First-principles data

Calculations on MgSc₄Zr intermetallic (No. 123) with HSE06 hybrid DFT yield a density of states within about 0.2 eV of the Fermi level of 1.102 states/eV per atom.
Calculations on the (110) face of CaLa₄Ag₅ intermetallic (No. 123) (5.2 Å film) with DFT (PBEsol) (remark: doubtful) yield a density of states within about 0.2 eV of the Fermi level of 1.339 states/eV per atom.
Calculations on the (100) face of Ni₂AuZn intermetallic (No. 119) (3.7 Å film) with DFT (PBEsol) yield a density of states within about 0.2 eV of the Fermi level of 1.015 states/eV per atom.
Calculations on the (11-20) face of scandium tin bismuth nitride (Sc₄SnBiN₂) (No. 187) (5.0 Å film) with DFT (PBEsol) yield a density of states within about 0.2 eV of the Fermi level of 0.943 states/eV per atom.
Calculations on the (110) face of HgTl intermetallic (No. 221) (8.0 Å film) with r2SCAN meta-GGA yield a density of states within about 0.2 eV of the Fermi level of 0.522 states/eV per atom.
With DFT (PBEsol), we obtain for the (10-10) face of Mg₂HfPt₃ intermetallic (No. 164) (11.8 Å film) a density of states within about 0.2 eV of the Fermi level of 0.489 states/eV per atom.
With DFT (PBEsol), we obtain for the (11-20) face of Mg₂LaAu₄Zn intermetallic (No. 166) (11.3 Å film) (remark: doubtful) a density of states within about 0.2 eV of the Fermi level of 0.573 states/eV per atom.
Calculations on vanadium silicide (V₅Si) (No. 65) with HSE06 hybrid DFT yield a density of states within about 0.2 eV of the Fermi level of 0.496 states/eV per atom.